First-principles data

optB88-vdW predicts that ScInO3 in Cm, no. 8 has an electron effective mass of 0.34 m_e.
As measured, SrTiO3 (phase not stated) has an electron mass of 4.9 m_e (5.3e+20 carriers per cm³, 4.2 K, density-of-states, all ellipsoids, n-type hydrogen-reduced, magnetic susceptibility). r2SCAN predicts that strontium titanate in P6_3/mmc, no. 194 (-1% uniaxial strain along [1-100]) has an electron effective mass of 0.70 m_e.